Computed values

Q: What does PBEsol+DMFT give for MnCu2Zn6 (C2/m) (remark: not the ground state)?
A: The largest persistent d-electron local moment in the paramagnet is 2.905 μB and the largest unscreened (instantaneous) d-shell local moment is 3.134 μB.

Q: What does PBEsol+DMFT give for Mo substituting for In in wurtzite InN (P63mc) (1 in 18)?
A: The largest persistent d-electron local moment in the paramagnet is 1.616 μB and the largest unscreened (instantaneous) d-shell local moment is 2.123 μB.

Task: estimate the PBEsol+DMFT result for LiTiSi2O6 (C2/c).
Answer: largest persistent d-electron local moment in the paramagnet 0.929 μB and largest unscreened (instantaneous) d-shell local moment 1.327 μB

Q: What does PBEsol+DMFT give for CoPt3 (Pm-3m)?
A: The largest persistent d-electron local moment in the paramagnet is 1.682 μB and the largest unscreened (instantaneous) d-shell local moment is 1.953 μB.

Task: estimate the PBEsol+DMFT result for a Be_Fe center in Heusler MnFe2Si (25% Be doping).
Answer: largest persistent d-electron local moment in the paramagnet 2.519 μB and largest unscreened (instantaneous) d-shell local moment 2.906 μB

Q: What does PBEsol+DMFT give for orthorhombic perovskite LaVO3(100) surface (5.5-Å-thick slab) (remark: not the ground state)?
A: The largest persistent d-electron local moment in the paramagnet is 1.824 μB and the largest unscreened (instantaneous) d-shell local moment is 2.111 μB.

Task: estimate the PBEsol+DMFT result for a neutral v_O center (site 1 of 2) in Ca2 O3 V1 (No. 71) (simulation box of 36 atoms).
Answer: largest persistent d-electron local moment in the paramagnet 3.072 μB and largest unscreened (instantaneous) d-shell local moment 3.177 μB

Q: What does PBEsol+DMFT give for Fe3Pt (P63/mmc)?
A: The largest persistent d-electron local moment in the paramagnet is 2.288 μB and the largest unscreened (instantaneous) d-shell local moment is 2.651 μB.

Task: estimate the PBEsol+DMFT result for Ti4AgZn (P4/mmm).
Answer: largest persistent d-electron local moment in the paramagnet 0.133 μB, largest unscreened (instantaneous) d-shell local moment 1.688 μB and mass enhancement factor 1.187

Task: estimate the PBEsol+DMFT result for thortveitite-type Zn2V2O7.
Answer: largest persistent d-electron local moment in the paramagnet 0.032 μB and largest unscreened (instantaneous) d-shell local moment 1.466 μB

Task: estimate the PBEsol+DMFT result for Mn3 Ta1 (No. 156) (remark: not the ground state).
Answer: largest persistent d-electron local moment in the paramagnet 2.805 μB and largest unscreened (instantaneous) d-shell local moment 3.186 μB

Q: What does PBEsol+DMFT give for the (11-20) surface of V2ZnN (R-3m) (5.7 Å film)?
A: The largest persistent d-electron local moment in the paramagnet is 0.511 μB, the largest unscreened (instantaneous) d-shell local moment is 1.956 μB and the mass enhancement factor is 1.414.

Task: estimate the PBEsol+DMFT result for In4 Mg1 Ni2(10-11) surface (No. 166) (11.1-Å-thick slab).
Answer: largest persistent d-electron local moment in the paramagnet 0.044 μB, largest unscreened (instantaneous) d-shell local moment 0.933 μB and mass enhancement factor 1.110

Q: What does PBEsol+DMFT give for a Pd_Sc center in B1 ScS (1 out of 16)?
A: The largest persistent d-electron local moment in the paramagnet is 0.006 μB and the largest unscreened (instantaneous) d-shell local moment is 0.691 μB.

Task: estimate the PBEsol+DMFT result for vanadium substituting for Te in Li2 Mn1 O6 Te1 (No. 146) (1 out of 4).
Answer: largest persistent d-electron local moment in the paramagnet 2.952 μB and largest unscreened (instantaneous) d-shell local moment 3.154 μB

Q: What does PBEsol+DMFT give for a Co_Mn center in L12 MnPt3 (25% Co doping)?
A: The largest persistent d-electron local moment in the paramagnet is 3.903 μB and the largest unscreened (instantaneous) d-shell local moment is 4.018 μB.